Compound & Symmetry & System & Method & Remark & Result \\
\hline
GaAl6As7 & No. 160 & +3.38% shear strain between [0001] and [1-100] & PBE+D3(BJ) & - & hole effective mass (harmonic mean over directions) 0.207 m0 \\
scheelite-type AgTcO4 & I41/a & at 3 GPa & BLYP & - & hole effective mass (harmonic mean over directions) 2.035 m0 \\
Sc5AlN6 & P31m & on the lattice of Ga5AlN6 & DFT-r2SCAN & - & hole effective mass (harmonic mean over directions) 1.951 m0 \\
Ge2ZrSnO6 & No. 160 & +2% biaxial strain in the (10-10) plane & LAK & doubtful & hole effective mass (harmonic mean over directions) 2.256 m0 \\
CdMgSe2 & No. 8 & - & DFT-PBEsol & - & hole effective mass (harmonic mean over directions) 0.341 m0 \\
zinc-blende SiGe & - & +1.5% biaxial strain in the (001) plane & GFN1-xTB (tight binding) & doubtful: the gap is so narrow that the bands may be inverted & hole effective mass (harmonic mean over directions) 0.203 m0 \\
ScBN2 & No. 156 & - & DFT-PBE & - & hole effective mass (harmonic mean over directions) 1.138 m0 \\
NaLiTaNbO6 & No. 5 & -1.5% uniaxial strain along [001], other dimensions held & DFT-PBE & - & hole effective mass (harmonic mean over directions) 1.944 m0; E_strained − E_unstrained 1.207 meV atom⁻¹; stress along the uniaxial loading direction (positive for tension) -1.546 GPa \\